| compound | space group | case | functional | volume [Å³/atom] |
|---|---|---|---|---|
| Mg4STe3 | P3m1, trigonal | - | PET-OMat-S (machine-learned potential) | 31 |
| MgCdSi2As4 | I-4, tetragonal | - | r2SCANh | 23 |
| B7N2P3As2 | R3m, rhombohedral | - | DFT-r2SCAN | 11 |
| W3Sn | Pm-3n | - | r2SCAN+rVV10 | 16 |
| Ga2PAs | P4/mmm, tetragonal | - | PET-MAD-S 1.6 (machine-learned potential) | 18 |
| CaPtSi3 | Cmmm | - | PET-OMat-S (machine-learned potential) | 19 |
| Cs2NiH4 (cesium nickel hydride) | I4/mmm, tetragonal | - | DFT-PBEsol | 22 |
| CS2 | Cmce, orthorhombic | under 0.5 GPa pressure | rVV10 | 24 |